Computed values

Compound & Symmetry & System & Method & Result \\
\hline
LiLu$_{2}$AuO$_{2}$Te$_{2}$ & P$\bar{4}$m2 & - & MACE-MPA-0 (machine-learned potential) & Hill-averaged shear modulus G$_{H}$ 19.19 GPa; Young's modulus (Voigt–Reuss–Hill average) 52.01 GPa; elastic stiffness c11 109.1 GPa; elastic stiffness c12 35.89 GPa; elastic stiffness c13 40.02 GPa; elastic stiffness c33 88.71 GPa \\
Al8P5Sb3 & Pm & +2.25% biaxial strain in the (010) plane & HSE06 hybrid DFT & lattice constant a 6.773 Å; b-axis length 3.985 Å; unit-cell edge length c 14.36 Å; density ρ 3.154 g/cm³; mean nearest-neighbour distance 2.455 Å; smallest first-neighbour distance of antimony 2.604 Å \\
BeCu$_{2}$Cl$_{4}$ & I$\bar{4}$2m & at 16 GPa & HSE06 hybrid DFT & average volume per atom 15.6 Å³ per atom \\
TaNb3Ni2 & Amm2 & -1.6% biaxial strain in the (100) plane & GGA-PBEsol & DOS near E$_{F}$ (about ±0.2 eV) 0.815 states/eV per atom; strain energy per atom 3.772 meV atom⁻¹; mean in-plane stress (negative in compression) -2.254 GPa \\